DFT results

- Ge$_6$Pb$_3$Si$_8$Sn$_3$ (Pm, No. 6): DFT (PBE) average distance between Sn and its 4 nearest neighbours 2.619 angstrom, average distance between Pb and its 4 nearest neighbours 2.676 angstrom
- Ge$_6$PbSi$_4$Sn (C2, No. 5): DFT (PBE) average distance between Sn and its 4 nearest neighbours 2.616 angstrom, average distance between Pb and its 4 nearest neighbours 2.670 angstrom
- GePb$_2$Si$_8$Sn (Cm, No. 8): DFT (PBEsol) average distance between Sn and its 4 nearest neighbours 2.579 angstrom, average distance between Pb and its 4 nearest neighbours 2.618 angstrom
- Ag$_4$HfPb$_2$Se$_8$Sn (C2, No. 5): DFT (PBE) average distance between Sn and its 4 nearest neighbours 2.603 angstrom, average distance between Hf and its 4 nearest neighbours 2.535 angstrom
- SnGe2Si (I212121): DFT (PBEsol) average distance between Sn and its 4 nearest neighbours 2.613 angstrom
- GeN$_8$Si$_2$Sn$_3$ (Pm, No. 6): DFT (PBEsol) average distance between Sn and its 4 nearest neighbours 2.010 angstrom
- Mg2SnSiO6 (Cc): DFT (PBEsol) average distance between Sn and its 4 nearest neighbours 1.998 angstrom
- TiSn2O6 (C222): DFT (PBE) average distance between Sn and its 4 nearest neighbours 1.954 angstrom
- GeO$_4$Sn (C2, No. 5): DFT (PBEsol) average distance between Sn and its 4 nearest neighbours 1.954 angstrom
- GeMgN$_4$SiSn (P1, No. 1): DFT (PBE) average distance between Sn and its 4 nearest neighbours 2.362 angstrom
- Si$_5$Sn (P2$_1$/m, No. 11): r2SCAN meta-GGA average distance between Sn and its 4 nearest neighbours 2.569 angstrom